First-principles data

[r2SCAN meta-GGA] Hf3Ru2Ir (P4/mmm): mean density of states in a window of roughly ±0.2 eV centred on E_F = 0.454 states/eV per atom, direction-averaged Drude plasma frequency = 4.566 eV, intraband plasma frequency ω_p (E ∥ ab) = 4.930 eV, intraband plasma frequency ω_p (E ∥ c) = 3.731 eV, bulk resistivity × MFP, directional mean = 14.28 10⁻¹⁶ Ω m², basal-plane ρλ = 12.24 10⁻¹⁶ Ω m²
[r2SCAN+SOC] Ti3WZn2 (P4/mmm), at the lattice parameters of Ti3WAl2: mean density of states in a window of roughly ±0.2 eV centred on E_F = 0.756 states/eV per atom